- ZrO2:La (Pca2₁, 6.25% cation-site substitution, 1.56% of O sites vacant for charge balance), film orientation (001), biaxial strain -1%, one Zr30La2O63 SQS, switching path: uniform, polar ↔ spacer layer swap: DFT (r2SCAN) (remark: the same calculation in r2SCAN+rVV10 missed its lab check; real films switch at far lower fields) intrinsic Ec from the steepest slope of the path (forward) 8.2 MV/cm, intrinsic Ec from the steepest slope of the path (backward) 2.2 MV/cm
- Si(100)-(2×1), with one NH2 and one H on each dimer, and every NH2 on the same side of the row, band of the rock of NH2 bonded to Si (2 modes per cell) at the reacting site after the step N-H* + SiMe3(NMe2) → N-SiMe3* + HNMe2, 1.2 nm² cell: r2SCAN+rVV10 (remark: not checked against measurements; the product may have lower forms) IR intensity per cell with the field normal to the surface 0.4 km/mol
- surface reaction SiH4_ads → SiH3_ads + H_ads on Rh(211) with 5.6 × 10¹⁴ cm⁻² of preadsorbed Cl, slab cell with a surface area of 1.07 nm²: rev-vdW-DF2 (remark: this method missed its lab check on clean surfaces' barriers; an adsorbed state may be short-lived; only a state on top of the layer, and a chemisorbed one may have been missed; it may split as it lands; no saddle, as the path falls straight to the products; the top lies below the separated reactants or products) activation energy along the proposed path, from the adsorbed reactant -0.07 eV
- amorphous SiO2 surface with OH at an areal density of 4.1 nm⁻², N atom (in a molecule with no bond to the surface; bonded to H and 2 C; accepting an H bond from O) of intact adsorbed HNEt2, adsorption density 0.69 nm⁻²: HSE06 ΔSCF on r2SCAN+rVV10 geometries (remark: its lab check passed, but had no case like this; one small patch, and a learned potential made the glass; the surface is metastable, as it has a lower form; at best metastable, as a reacted form is lower) N 1s binding energy (referenced to the vacuum level of the adsorbate-free surface, calibrated to one measured line) 405.12 eV